Calculated properties

DFT-PBEsol gives InScO$_3$ (R3c, #161) (at 15 GPa) a computed smallest direct gap of 3.215 eV.

DFT-PBE gives TiSiO4 (Cmmm) (-1.6% biaxial strain in the (010) plane) (remark: without LO-TO splitting) a highest-frequency Γ mode without LO–TO splitting of 856 cm⁻¹.

MACE-MPA-0 (machine-learned potential) predicts that PbTi$_2$SnO$_6$ (P4/mmm, #123) has a heat of formation of -2.4 eV per atom.

DFT-r2SCAN gives TaW$_3$Mo$_2$ (Cm, #8) (uniaxial strain ε = -1% along [010]) a DOS within ~0.2 eV of E$_F$ of 0.378 states/eV per atom, a strain-induced change in total energy of 1.849 meV/atom and a uniaxial stress (tension positive) of -3.533 GPa.

DFT-r2SCAN gives Sc4GeO8 (C2/m) a crystal density of 4.043 g/cm3, a mean nearest-neighbour distance of 1.972 Å, a lattice parameter a of 12.22 Å, a cell parameter along the b axis of 3.102 Å, a lattice constant c of 9.922 Å and a lattice parameter β (conventional cell) of 123.9 deg.

DFT-PBE predicts that CoNi$_3$Si$_8$ (Cmmm, #65) has a cell volume per atom of 13 Å3/atom.

PET-OMat-S (machine-learned potential) gives InBSb$_2$ (P$\bar{4}$m2, #115) (uniaxial strain ε = +3% along [001]) a strain-induced change in total energy of 2.788 meV/atom and a uniaxial stress (tension positive) of 1.234 GPa.

PET-OMat-S (machine-learned potential) gives W$_5$SnSi$_9$ (Fmm2, #42) an arithmetic mean of the Voigt and Reuss shear moduli of 142.9 GPa and a Hill Young's modulus E$_H$ of 347.1 GPa.

PET-OMat-S (machine-learned potential) predicts that CdZn$_5$S$_3$Se$_3$ (Cm, #8) has a bulk modulus K of 58 GPa.

PET-OMat-S (machine-learned potential) predicts that GeBi$_2$S$_2$Te$_2$ (Imm2, #44) has a cell volume per atom of 31 Å3/atom.

DFT-PBEsol predicts that Mn$_3$CuZn$_4$ (Cmmm, #65) (strained +2.4% in shear between [010] and [001]) has a net magnetization of 1.0 μ_B/atom.

PET-OMAD-S (machine-learned potential) gives Sc2YN3 (I4/mmm) (remark: without LO-TO splitting) a highest-frequency Γ mode without LO–TO splitting of 602 cm⁻¹.

GFN1-xTB (tight binding) gives In$_3$GaN$_4$ (Pm, #6) (ε$_{biax}$ = +0.75% in the (001) plane) a cell volume per atom of 16 Å3/atom.

DFT-PBEsol predicts that Bi1 F6 Na1 Rb2 (P4/mmm) (remark: without LO-TO splitting) has a highest-frequency Γ mode without LO–TO splitting of 434 cm⁻¹.

Stillinger-Weber (force field) gives cubic CdS (F$\bar{4}$3m, #216) (biaxially strained by +1.5% in the (111) plane, cell otherwise fixed) a strain-induced change in total energy of 5.213 meV/atom and an average in-plane stress (tensile positive) of 2.182 GPa.

PW91 predicts that LaSi$_2$ (P6/mmm, #191) has a DOS within ~0.2 eV of E$_F$ of 0.707 states/eV per atom and an average v$_F$ of 5.795 10⁵ m/s.